DFT results

When a vanadium-for-Ti substitution in TiTaW4 (space group Cmmm) (1 of 6 replaced) is calculated with DFT-HSE06, the average DOS within approximately ±0.4 eV of the Fermi level is 0.570 states/eV per atom.
We ran r2SCAN+rVV10 on Nb3Mo5 (space group Im-3m) and found that its average DOS within approximately ±0.4 eV of the Fermi level is 0.543 states/eV per atom.
We ran HISS on BaCa2Mg9 (space group C2/m) and found that its average DOS within approximately ±0.4 eV of the Fermi level is 0.497 states/eV per atom.
We ran DFT-r2SCAN on a neutral Cu vacancy (V_{Cu}) in Pd4CuIn (space group C2/m) (periodic cell with 36 atoms) and found that its average DOS within approximately ±0.4 eV of the Fermi level is 0.540 states/eV per atom.
We ran DFT-r2SCAN on a Sr-for-Ca substitution (Sr_{Ca}) in Ca2LaIn9 (space group P4/mmm) (1 of 4 replaced) and found that its average DOS within approximately ±0.4 eV of the Fermi level is 0.479 states/eV per atom.
When HfNi7Mn8 (space group Cmmm) (middle pair) is calculated with DFT-PBEsol (remark: doubtful: the cells may differ in a second way, such as a distortion that only some of them made, so their differences needn't come from the stated change), the average DOS within approximately ±0.4 eV of the Fermi level is 0.896 states/eV per atom, the degree of spin polarisation around EF is -26.53 % and the pair binding energy (negative = bound) is -0.179 eV.
When La3ScZn4 (space group P4/mmm) is calculated with optB88-vdW, the average DOS within approximately ±0.4 eV of the Fermi level is 0.984 states/eV per atom.
When a Ni-for-Pt substitution (Ni_{Pt}) (site 3 of 3) in Pt5Au (space group P4/mmm) (10% Ni-doped) is calculated with DFT-r2SCAN, the average DOS within approximately ±0.4 eV of the Fermi level is 1.093 states/eV per atom, the degree of spin polarisation around EF is -15.93 %, the net spin magnetisation per cell is 2.443 μB and the maximum site-projected spin moment is 1.045 μB.
When body-centered cubic V is calculated with optB88-vdW, the average DOS within approximately ±0.4 eV of the Fermi level is 1.644 states/eV per atom.
When La5Zn3 (space group P4/mmm) is calculated with DFT-HSE06, the average DOS within approximately ±0.4 eV of the Fermi level is 0.843 states/eV per atom.
When an Y-for-Zr substitution (Y_{Zr}) (next to 4 Co and 3 Ni) in Zr4CoNi3 (space group Pmm2) (1 of 16 replaced) is calculated with DFT-r2SCAN, the average DOS within approximately ±0.4 eV of the Fermi level is 0.744 states/eV per atom.
When a Sc-for-Y substitution (Sc_{Y}) in Y2Pd9Te (space group P4/mmm) (1 of 4 replaced) is calculated with HISS, the average DOS within approximately ±0.4 eV of the Fermi level is 0.269 states/eV per atom.
We ran DFT-PBEsol on a neutral Zr vacancy (V_{Zr}) (site 1 of 2) in Zr2TiMnS6 (space group R3) (periodic cell with 30 atoms) and found that its average DOS within approximately ±0.4 eV of the Fermi level is 0.438 states/eV per atom, its degree of spin polarisation around EF is -7.02 %, its net spin magnetisation per cell is 12.49 μB and its maximum site-projected spin moment is 3.740 μB.
We ran DFT-HSE06 on a neutral Zr vacancy (V_{Zr}) in a sheet of Zr2TaS6 (periodic cell with 27 atoms) (remark: doubtful) and found that its average DOS within approximately ±0.4 eV of the Fermi level is 0.307 states/eV per atom.
When Ca2Mg5As3N2 (space group I4/mmm) is calculated with SG4, the average DOS within approximately ±0.4 eV of the Fermi level is 0.485 states/eV per atom.
When Zr6RhSn (space group Pm-3) is calculated with DFT (LDA), the average DOS within approximately ±0.4 eV of the Fermi level is 1.156 states/eV per atom.
When neutral Y on the Pt site (Y_{Pt}) in YPtAuIn (space group F-43m) (periodic cell with 32 atoms) is calculated with DFT-r2SCAN, the average DOS within approximately ±0.4 eV of the Fermi level is 0.460 states/eV per atom.
We ran optB88-vdW on a Ge-for-Al substitution (Ge_{Al}) (next to 6 Ag and 4 Al) in YAg7Al5 (space group C2) (1 of 10 replaced) and found that its average DOS within approximately ±0.4 eV of the Fermi level is 0.312 states/eV per atom.
When a neutral Ti vacancy (V_{Ti}) (10-fold site) in Ti2RhNiSb2 (space group R3m) (periodic cell with 24 atoms) is calculated with TM, the average DOS within approximately ±0.4 eV of the Fermi level is 0.119 states/eV per atom.
We ran DFT (LDA) on a Ta-for-Hf substitution (Ta_{Hf}) (site 2 of 2) in ordered Hf0.5Ti0.5N (space group P-3m1) (16.7% Ta-doped) and found that its average DOS within approximately ±0.4 eV of the Fermi level is 0.376 states/eV per atom.
When Cr3Si-type Nb3Rh is calculated with DFT-r2SCAN, the average DOS within approximately ±0.4 eV of the Fermi level is 0.822 states/eV per atom.
When a Hf-for-Au substitution (Hf_{Au}) in TiAu4 (space group I4/m) (4.17% Hf-doped) is calculated with DFT-r2SCAN, the average DOS within approximately ±0.4 eV of the Fermi level is 0.623 states/eV per atom.
When a neutral Mo vacancy (V_{Mo}) in TiMoN2 (space group P63/mmc) (periodic cell with 32 atoms) is calculated with DFT-PBEsol, the average DOS within approximately ±0.4 eV of the Fermi level is 0.475 states/eV per atom.
We ran r2SCAN+rVV10 on HfTaCr (space group Imma) and found that its average DOS within approximately ±0.4 eV of the Fermi level is 0.952 states/eV per atom.